When Ca2Sb2O7 in P21 is calculated with HSE, the theoretical band gap is 2.15 eV. In the lab, Ca2Sb2O7 (Imma) shows a band gap of 4.02 eV.
When the (011) surface plane of orthorhombic La2Pd3Hg5 in No. 72 is calculated with r²SCAN, the surface energy γ is 0.78 J/m^2.
When Ti5Ta2Si2N10 in P-3m1 is calculated with r²SCAN, the theoretical band gap is 0.00 eV.
When Ca2Lu2O5 in R-3m is calculated with r²SCAN+rVV10, the crystallographic density Dx is 7.08 g/cm³, the E_hull (compound itself excluded from the hull) is 118 meV per atom and the cohesive energy of the solid is 6.61 eV per atom.
We ran r²SCAN on a neutral missing Pt atom (V_Pt) in rhombohedral Pt3Cd7 in No. 146 (under platinum-rich conditions) and found that its E_f is 1.30 eV.
When Hf4AsN4Te in P-6m2 is calculated with r²SCAN, the net spin moment is 0.00 μB/atom.
When orthorhombic dipotassium sulfide (K2S) in No. 38 is calculated with HSE, the theoretical minimum direct band gap is 3.24 eV.
When ScZr4ZnSb2 in I4/mcm is calculated with r²SCAN+rVV10, the maximum atomic magnetic moment μ_max is 0.22 μ_B, the magnetization is 0.00 T, the abs(P(EF)) is 0.00 % and the energy of the lowest non-ferromagnetic order relative to the ferromagnetic state is -4 meV per magnetic atom.
When orthorhombic BaIrTe3 in No. 62 is calculated with r²SCAN, the net spin moment is 0.00 μB/atom.
When the (241) surface plane of monoclinic Ni13Fe2O16 in No. 12 is calculated with r²SCAN, the valence band maximum below the vacuum level is 4.66 eV.
We ran HSE06 (on a learned potential's structures, which DFT didn't relax again where its forces were small, with any size correction from that potential's own relaxations, and in HSE06's lattice) on weberite-type Y3TaO7 in No. 20 and found that its HSE06 migration barrier of interstitial Cu along the lowest-energy path is 1.02 eV.
When the (102) surface plane of orthorhombic thorium molybdate (ThMo2O8) in No. 19 is calculated with r²SCAN, the surface energy γ is 0.49 J/m^2.
We ran r²SCAN on orthorhombic RbV4O10 in No. 71 (remark: the magnetic order is undecided) and found that its net spin moment is 0.07 μB/atom.
When tetragonal LiTl4F5 in No. 87 is calculated with r²SCAN, the formation enthalpy is -2.13 eV per atom.
When monoclinic TiGe2Si9N16 in No. 6 is calculated with r²SCAN, the V/N is 11.0 Å³ per atom.
We ran r²SCAN+rVV10 on cubic Th4Al3 in No. 220 and found that its V/N is 28.0 Å³ per atom.
We ran r²SCAN on the (001) surface plane of orthorhombic K2Th2Se5 in No. 36 and found that its surface energy γ is 0.24 J/m^2.
We ran HSE06, on the structure from r²SCAN on monoclinic Gd2MgHfO6 in No. 14 and found that its optical permittivity ε_opt is 3.98.
When tetragonal CsCoGa4Sb2 in No. 123 is calculated with r²SCAN, the shear modulus is 19 GPa and the elastic modulus is 49 GPa.
When the (201) surface plane of orthorhombic Zr3TaN2 in No. 63 is calculated with r²SCAN, the vacuum work function is 3.07 eV.
We ran r²SCAN+rVV10 on GeSi3 in R-3m and found that its crystallographic density Dx is 3.16 g/cm³, its E_hull (compound itself excluded from the hull) is 6 meV per atom and its cohesive energy of the solid is 4.63 eV per atom.
When monoclinic La12Nb3IO28 in No. 6 is calculated with r²SCAN, the V/N is 15.4 Å³ per atom.
When tetragonal RbAlTe2 in No. 140 is calculated with r²SCAN, the bulk modulus B0 is 20 GPa.
We ran r²SCAN on the (100) surface plane of monoclinic RhBiSb in No. 14 (remark: on (100), next to Rh) and found that its r2SCAN activation energy for dissociation of adsorbed H2 is 0.07 eV, its r²SCAN transition state energy for dissociative chemisorption of H2 is -0.18 eV and its E_ads(dissociated H2, adjacent fragments, r2SCAN) is -0.20 eV.